compound & symmetry & system & functional & remark & surface energy [J/m2] \\
\hline
Al$_4$N$_2$PAs (11-20) surface & P3m1 & 5.3 Å thick & SevenNet-l3i5 (machine-learned potential) & - & 0.45 \\
Ca$_4$Pd$_2$Au (0001) surface & R-3m & 8.1 Å thick & PET-MAD-S 1.6 (machine-learned potential) & - & 0.53 \\
PdNiIn$_3$ (10-10) surface & P-3m1 & 11.5 Å thick & HSE06 hybrid DFT & doubtful: it includes the strain energy of another functional's geometry & 1.25 \\
AuIn$_8$ (100) surface & I4/mmm & 14.7 Å thick & HSE06 hybrid DFT & doubtful: it includes the strain energy of another functional's geometry & 0.42 \\